DFT results

[MACE-MPA-0 (machine-learned potential)] orthorhombic Y3SbS2 in Immm, #71: E_form = -1.67 eV atom⁻¹
[PET-OMat-S (machine-learned potential)] trigonal MgBaO2 in P3_121, #152: volume = 17.6 Å3/atom
[GGA-PBEsol] trigonal Nb2Zr2CN in P3m1, #156, cell parameters taken from Ta2Nb2CN: density of states N(E) averaged over approximately E_F ± 0.2 eV = 0.595 states/eV per atom
[vdW-DF-cx] tetragonal PdFe5Pt2 in I4/mmm, #139 (remark: doubtful: it includes the strain energy of another functional's geometry): energy of mixing ΔE_mix (reference states: PtPd3 and PtFe3, both in space group Pm-3m) = -34.84 meV per atom
[MACE-MPA-0 (machine-learned potential)] tetragonal Sn2LaMg in P4/mmm, #123: E_form = -0.57 eV atom⁻¹
[r2SCAN+SOC] hexagonal sodium yttrium oxide in P6_3/mmc, #194: calculated band gap = 4.65 eV
[GGA-PBEsol] rhombohedral InLuSe2 in R3m, #160, (0001) in-plane biaxial strain of +1%: calculated minimum direct band gap = 1.324 eV
[HSE] InB4Sb5 in Imm2: calculated band gap = 0.00 eV
[r²SCAN] ScAlO3 in R3c: E_form = -3.54 eV atom⁻¹
[BEEF-vdW] triclinic CuC2NH2Br in P-1, #2: E_form = -0.14 eV atom⁻¹
[r²SCAN] orthorhombic tantalum pentoxide in Pmmn, #59 (remark: doubtful: two programs disagree under PBEsol): orientation-averaged phonon thermal conductivity at 300 K = 12.23 W/m-K, isotopically pure lattice thermal conductivity κ_pure at 300 K, averaged over x, y and z = 12.24 W/m-K; vs expt.: Ta2O5 (phase not stated): thermal conductivity 0.12 W/(m K) (cross-plane, 0.5-2.0 um sputtered film on silicon)
[r²SCAN] cubic Ni3RuSi8 in Pm-3m, #221, (001) in-plane biaxial strain of +2.4%: density ρ = 5.082 g/cm3, ⟨d_NN⟩ = 2.360 Å, shortest Ru–neighbor distance in the first coordination shell = 2.415 Å, longest center-to-vertex distance in the Ru coordination polyhedron = 2.415 Å, strain component in the direction normal to (001) = -3.016 %
[BEEF-vdW] tetragonal CdRb2F2Br2 in I4/mmm, #139 (remark: doubtful): hole effective mass (harmonic mean over directions) = 2.885 m_e
[r²SCAN] VTe4 in P4/mcc, on the lattice of TaTe4: ⟨d_NN⟩ = 2.823 Å, average distance from the V site to its 8 nearest neighbors = 2.823 Å
[r²SCAN] tetragonal ordered PdAl0.5Ga0.5 in P4/mmm, #123 (remark: doubtful): energy of mixing ΔE_mix (reference states: PdAl and PdGa, both in space group Pm-3m) = 5.618 meV per atom
[Stillinger-Weber (force field)] monoclinic HgCd2Se3 in Cc, #9, (001) in-plane biaxial strain of -0.75%: strain energy per atom = 1.032 meV per atom, ⟨σ_∥⟩ (tension positive) = -0.802 GPa
[GGA-PBEsol] orthorhombic CdSrO2 in Pnma, #62: volume = 14.8 Å3/atom
[r²SCAN] tetragonal La2Cd2Sb2N in I4/mmm, #139, cell parameters taken from Mg2La2Sb2N: ⟨d_NN⟩ = 2.598 Å, average distance from the Cd site to its 2 nearest neighbors = 2.290 Å
[Stillinger-Weber (force field)] orthorhombic HgCd2S2Te in Imm2, #44: G_VRH = 25.96 GPa, Hill-averaged Young's modulus = 67.10 GPa, isotropic Poisson ratio (VRH) = 0.292, polycrystalline longitudinal elastic wave velocity v_l = 3.780 km/s, transverse acoustic velocity v_T in polycrystalline form = 2.047 km/s, Debye temperature (elastic) = 225.1 K
[rev-vdW-DF2] trigonal K3HF2 in P-3m1, #164: volume = 20.1 Å3/atom
[BEEF-vdW] Co2CuAl5 in Pm: volume = 13.4 Å3/atom
[r²SCAN] tetragonal Ag4Ta3Sc in I4mm, #107 (remark: without LO-TO splitting): highest optical phonon frequency at Γ = 246 cm^-1
[r2SCAN+rVV10] trigonal TaTi2S5Se in P3m1, #156, external pressure of 6 GPa: density of states N(E) averaged over approximately E_F ± 0.2 eV = 0.298 states/eV per atom
[PET-OMat-S (machine-learned potential)] monoclinic W2Cr in C2/m, #12: volume = 14.8 Å3/atom
[r²SCAN] orthorhombic AlRuMo2 in Immm, #71: E_form = -0.32 eV atom⁻¹
[r²SCAN] hexagonal KIF2 in P6_3/mmc, #194, (10-10) in-plane biaxial strain of +3% (remark: without LO-TO splitting): highest optical phonon frequency at Γ = 460 cm^-1
[AM05] tetragonal SnCa3Se4 in P4/mmm, #123, external pressure of 0.5 GPa: volume = 25.7 Å3/atom
[GGA-PBEsol] tetragonal WZr4 in I4/m, #87: volume = 20.7 Å3/atom
[SCAN+rVV10] orthorhombic CdCs2Se2 in Ibam, #72: E_form = -1.19 eV atom⁻¹
[DFT-LDA] In2GaBBi2Sb2 in Pmm2: volume = 29.0 Å3/atom
[r²SCAN] tetragonal Ag2RuZr in P4/mmm, #123: E_form = -0.12 eV atom⁻¹
[r²SCAN] MgBeGe2As4 in I-4 (remark: without LO-TO splitting): highest optical phonon frequency at Γ = 476 cm^-1